Computed values

formula, system, method, remark, IIR per cell (E ⊥ surface) [km/mol]
"Ge(100)-(2×1) with coadsorbed OH and H (one pair per dimer, all OH along one edge of the dimer row)", "band of the rock of CH3 bonded to C (mixed with the rock of CH2 bonded to C and N; the 3rd highest in wavenumber of 3 such; one mode per cell) at the reacting site after the step O-H* + Hf(NEtMe)4 → O-Hf(NEtMe)3* + HNEtMe, 1.3 nm² surface cell", r2SCAN+rVV10, "not checked against measurements; this method's intensities are noisy on Si and Ge, and weak ones by twofold or more; the product may have lower forms", 0.1